diamond cubic Si (Fd-3m), Pt on Si's site next to S on Si's site, charge 0, spin 1, about C3v symmetry, nucleus: Si with 1 Pt at 2.32 Å and 3 Si at 2.34 to 2.36 Å, 2.32 Å from the atom with the most spin, mean of 3 alike
functional: DD-PBE0 on HSE06 geometries
remark: the ground state is unsure; sensitive to the k-mesh; rough, as it's sensitive to the k-mesh; the isotropic part lacks core polarization
isotropic part of the ²⁹Si hyperfine tensor: -53.5 MHz
²⁹Si dipolar hyperfine coupling T (A∥ = a<sub>iso</sub> + 2T): -9.00 MHz

4H-SiC, pair made of a native carbon interstitial and a substitutional vanadium impurity at the silicon site, 4H polytype, charge +1, spin 1, on the quasi-cubic site of Si, about C3v symmetry, nucleus: Si with 4 C at 1.86 to 1.92 Å, 3.93 Å from the atom with the most spin, mean of 3 alike
functional: hybrid DFT (HSE06)
remark: the ground state is unsure; the isotropic part lacks core polarization
isotropic part of the ²⁹Si hyperfine tensor: -11.2 MHz
²⁹Si dipolar hyperfine coupling T (A∥ = a<sub>iso</sub> + 2T): -1.74 MHz